Calculated properties

## rhombohedral ZrCdNAs in R-3m
HSE06 results
calculated VBM–CBM gap: 0.00 eV

## tetragonal FrCsAt2 in P4/mmm, biaxial ε∥ = +1.6%, (001) plane
HSE06 results
calculated VBM–CBM gap: 3.45 eV

## orthorhombic CdZn2S2Se in Imm2
HSE06 results
calculated VBM–CBM gap: 2.28 eV

## cubic LiMgPtSn in F-43m
HSE06 results
calculated VBM–CBM gap: 0.00 eV

## VNi6In in P4/mmm
HSE06 results
calculated VBM–CBM gap: 0.00 eV

## Pb7Si in P-43m
HSE06 results
calculated VBM–CBM gap: 0.00 eV

## rhombohedral Rb4MgP2 in R-3m
HSE06 results
calculated VBM–CBM gap: 0.98 eV

## CsLiSO4 in F-43m
AM05 results
calculated VBM–CBM gap: 5.52 eV

## hexagonal Zr3W3Ge2Si in P-62m
rMS-RPBEl results
calculated VBM–CBM gap: 0.00 eV

## orthorhombic BaCaBeSb2 in Cmc2_1, biaxial ε∥ = +0.8%, (100) plane
r2SCAN+D3(BJ)-ATM+SOC results
calculated VBM–CBM gap: 0.30 eV

## monoclinic SrGe2BrCl5 in Cm
LDA results
remark: doubtful: the cells may differ in a second way, such as a distortion that only some of them made, so their differences needn't come from the stated change
calculated VBM–CBM gap: 2.56 eV

## rhombohedral HgGa4P4S in R3m
HSE06 results
calculated VBM–CBM gap: 2.06 eV

## orthorhombic Ag2In in Cmcm, biaxial ε∥ = -0.75%, (001) plane
r2SCAN results
calculated VBM–CBM gap: 0.00 eV

## Pt in R-3m
r2SCAN+D3(BJ) results
calculated VBM–CBM gap: 0.00 eV
expt.: Pt (Fm-3m): band gap = 0 eV (a metal, no gap)

## tetragonal TaAgPtNi in I-4m2
r2SCAN results
calculated VBM–CBM gap: 0.00 eV

## cubic Mg6NPBi2 in Fm-3m
DD-r2SCANH results
calculated VBM–CBM gap: 1.17 eV